Formula, Space group, System, Functional, Remark, Result
"the second transition state in the aqueous oxidation of the Si-H bond of Si(OH)-H on an edge of a ten-atom cage cut from silicon and capped with H, as on a (100) face (a cluster model of silicon) by H2O2", -, "3 further explicit waters, etchant at 1 mol/L, multistep oxidation; at this point: H-O forms, Si-H breaks, O-O breaks and H transfer", B3LYP-D4/C-PCM, -, d(Si–H) for the bond to the leaving group 1.603 angstrom; absolute value of the imaginary frequency 564 1/cm
gas-phase reaction TiH2 → TiH + H, -, -, a collision-limit estimate on PBE0-D3(BJ), not checked against measurements, "upper-bound log10 k(p→∞) at 200 °C, with k in s⁻¹ -11.8; upper-bound log10 k(p→∞) at 300 °C, with k in s⁻¹ -6.9; upper-bound log10 k(p→∞) at 400 °C, with k in s⁻¹ -3.5"
amorphous phase of Na2Si2O5, -, "reaction Na-O + H2O → Na-OH + H-O of one molecule with one Na-O bond, at one typical 2.2 Å bond of the attacked NaO6 unit, leaving-group O attached to 1 Si and 3 Na, its other bonds at 93°, 103° and 124° to this one", r2SCAN+rVV10, a learned potential made the glass; other bonds change too, zero-point energy correction to the pre-reaction complex energy (relative to the free gas and the empty glass) 0.12 eV
electron-attachment-induced fragmentation of vapor-phase SnCl2 into SnCl⁻ and neutral Cl, -, -, PBE0-D3(BJ)//ωB97X-D3(BJ), not checked against measurements, minimum energy thermochemically required for the reaction at 0 K 2.54 eV
GaAl7N8, Cm, "Co dopant on an Al site (Co_Al), chemically ordered alloy, 2a site, 4 N neighbors, mean bond length 1.90 Å", DFT-r2SCAN, -, "Q_Bader(Co), q = +2 1.32 e; Q_Bader(Co), q = 0 1.34 e; Q_Bader(Co), q = -1 1.08 e"
"lone platinum atom on a free-standing one-layer 1T-TiS2 membrane with two S vacancies, one in each face and as near each other as possible", -, adatom at its binding site, r2SCAN+rVV10, this method missed its lab check, distance of the atom from the monolayer mid-plane 1.39 angstrom
fcc Al, -, "Pd-vacancy complex (Pd_Al–Vac_Al), in the lowest-energy configuration along its migration path", DFT-r2SCAN, a rival form or path lies close; the same calculation in PBEsol missed its lab check, "lowest principal value of the force dipole tensor (positive when it dilates the crystal) -6.0 eV; intermediate eigenvalue of the elastic dipole tensor (positive for lattice expansion) -4.3 eV; highest principal component of the elastic dipole tensor, P_max (positive for expansion of the host) -3.9 eV"
reaction Mo(Cp)* → Mo(cyclo[CCHCHCHCH])* + H* on Mo(321), -, -, rev-vdW-DF2, this method missed its lab check, "forward barrier Ea,fwd, referenced to the adsorbed reactant 0.48 eV"
gas-phase reaction NbI5 + N2H4 → Nb(NH2NH)I4 + HI, -, -, PBE0-D3(BJ)//ωB97X-D3(BJ), the same calculation in ωB97M-V missed its lab check on activation energies, relative enthalpy ΔH of the singlet TS in step 2 of 2 at 298 K (separated reactants as zero) -54.1 kJ mol⁻¹
surface reaction BHCl2_ads → BHCl_ads + Cl_ads on single-crystal Co(0001), -, -, rev-vdW-DF2, this method missed its lab check, "forward barrier Ea,fwd, referenced to the adsorbed reactant 0.11 eV; transition-state energy relative to the gas-phase reactant -1.55 eV"
zinc-blende SiGe, F-43m, "Mn dopant on a Si site (Mn_Si), ordered alloy, total magnetic moment 4 μB for q = -1 and 5 μB for q = -2", DFT-HSE06, such values missed their lab check, "reorganization energy in charge state -1, from the optimized geometry of charge state -2 0.08 eV; S (q = -1, from the q = -2 geometry) 5.4; effective phonon energy at charge -1, -1/-2 configuration coordinate 15 meV; reorganization energy in charge state -2, from the optimized geometry of charge state -1 0.09 eV; S (q = -2, from the q = -1 geometry) 6.1; effective phonon energy at charge -2, -1/-2 configuration coordinate 15 meV"
fluorine substituting for oxygen in amorphous indium gallium zinc oxide (In:Ga:Zn = 4:2:3), -, "on the site of a host O formerly bound to In (2.09 Å), In (2.19 Å), In (2.24 Å) and In (2.28 Å)", DD-PBE0, a learned potential made the glass; not checked against measurements; one site in one model, "energy change on filling the oxygen vacancy from ½F2 (charge +2 before and +1 after, Fermi level at the conduction band edge, negative if favourable) -4.54 eV"
CH2C(CH)CH* dissociation to CH2C(C)CH* + H* over the Ru/Si-terminated CsCl-type RuSi(110) slab, -, -, harmonic transition-state theory on rev-vdW-DF2, this method missed its lab check on barriers, "log10(k1/s⁻¹), forward step, T = 200 °C 7.9; log10(k1/s⁻¹), forward step, T = 300 °C 8.8; log10(k1/s⁻¹), forward step, T = 400 °C 9.4; base-10 logarithm of the per-site reverse rate constant in s⁻¹ at 300 °C and unit coverages 10.7"
Mo substituting for Ru in amorphous Ru80P20, -, mean value over the sites sampled, RPBE on r2SCAN geometries, not checked against measurements; a learned potential made the glass; sites were chosen for an easy hop of the host's atom, attractive interaction energy with a neighbouring Ru vacancy (negative if repulsive) 0.05 eV; activation barrier for a jump into an adjacent vacant Ru site 0.61 eV
the intermediate in the aqueous cleavage of the Si-B bond of Si(OH)3-BH3⁻ (a cluster model of boron-doped silicon) by HF, -, "3 further explicit waters, etchant at 1 mol/L, direct path with no adduct; at this point: with the bond whole", ωB97M-V/SMD//B3LYP-D4, -, Wiberg bond index of the Si–B bond to the leaving group 0.36; IAO charge on the central Si atom 1.85 e; leaving-boron IAO charge -0.37 e
Si(001)-(2×1) surface terminated with hydrogen except at the reaction site, -, "band of the antisymmetric Ge-Si stretch of Si bonded to two Cl and two Ge (one mode per cell) at the reacting site after the step SiCl2(g) → SiCl2* (at the two atoms of one dimer (bare Ge and bare Ge)), 2.4 nm² surface cell", DFT-PBEsol, the product may have lower forms, harmonic frequency ω 334 1/cm
amorphous SiO2 with 4.1 OH/nm², -, "reaction O-H* + Hf(NMe2)4 → O-Hf(NMe2)3* + HNMe2 (Hf(NMe2)4 = tetrakis(dimethylamido)hafnium) at a full inhibitor layer of butyl(dimethylamino)dimethylsilane (bound by SiMe2(nBu)(NMe2) + H* → SiC6H15* + C2H7N; 2.1 per nm²), surface cell area 1.45 nm²", r2SCAN+rVV10, "not checked against measurements; from a constrained structure, not a true saddle; one patch of a glass that a learned potential made; the slab has a lower form; the true top may be higher", apparent barrier (transition state vs. separated reactants) 0.10 eV; reaction barrier from the adsorbed state 0.93 eV
the gas-phase reaction [V(NMe2)4]2 → 2 V(NMe2)4, -, -, PBE0-D3(BJ), not checked against measurements; a ground state's spin is unsure; the dimer is a loose pair, reaction enthalpy for dissociation at 298 K 19.5 kJ mol⁻¹; reaction entropy at 298 K and 1 bar 172 J/(mol K)
gas-phase reaction SiHEt3 → SiHEt2 + Et, -, -, a collision-limit estimate on ωB97M(2)//PBE0-D3(BJ), not checked against measurements, "upper-bound log10 k(p→∞) at 200 °C, with k in s⁻¹ -20.3; upper-bound log10 k(p→∞) at 300 °C, with k in s⁻¹ -13.2; upper-bound log10 k(p→∞) at 400 °C, with k in s⁻¹ -8.1"
reaction RhF6* + Al* → RhF5* + AlF* on the Rh(111) surface, -, -, r2SCAN+rVV10//rev-vdW-DF2, "the same calculation in rev-vdW-DF2 missed its lab check; the energy of spin polarization is rev-vdW-DF2's; the barrier may be too low, as DFT didn't follow the whole path; a lower minimum lies just before the saddle; the slab's lower magnetic state isn't used", reaction barrier referenced to the separately adsorbed reactants 0.08 eV
InGaZnO4, P2/m, "N dopant on an O site (N_O), Ga and Zn ordered in rows, charge 0, spin 1/2, on the O site with 2 Ga and 2 Zn at a mean 2.03 Å, about Cs symmetry, nucleus: N with 2 Ga at 1.92 Å and 1 Zn at 1.98 Å, part of the defect and with the most spin", DD-PBE0 on HSE06 geometries, -, ¹⁴N Fermi contact hyperfine constant 30.8 MHz; nitrogen-14 anisotropic hyperfine parameter (A∥ − a)/2 39.2 MHz; e²Qq/h (¹⁴N) 4.54 MHz; Voronoi spin population of the atom 0.843 electrons
reactant complex (RC) for the abstraction ReF6(g) + SiH3(g) → ReF5(g) + SiH3F(g), -, S = 1, ωB97M-V//ωB97X-D3(BJ), not checked against measurements; strong spin-orbit coupling is left out, enthalpy relative to the separated reactants at 298 K 0.6 kJ mol⁻¹
4H-SiC, P63mc, "W on Si's site, 4H polytype, charge -1, spin 3/2, on the hexagonal site of Si, about C3v symmetry, nucleus: C with 3 Si at 1.84 to 1.85 Å and 1 W at 2.09 Å, 2.09 Å from the atom with the most spin", DFT-HSE06, -, A_iso(¹³C) -8.13 MHz; dipolar ¹³C hyperfine coupling constant T (A∥ = a_iso + 2T) 0.34 MHz; Voronoi spin population of the atom 0.097 electrons; s-orbital spin population in the atom's PAW sphere -0.003 electrons; integrated p spin density inside the atomic PAW sphere 0.004 electrons
β-Si3N4, -, "C dopant on a N site complexed with a N vacancy defect (C_N–Vac_N), charge +1, spin 1/2, on the N site with 3 Si at a mean 1.74 Å and the N site with 3 Si at a mean 1.74 Å, about C1 symmetry, nucleus: N with 3 Si at 1.72 to 1.74 Å, 2.8 Å from the atom with the most spin", DFT-HSE06, this charge is never the stable one, integrated p spin density inside the atomic PAW sphere 0.017 electrons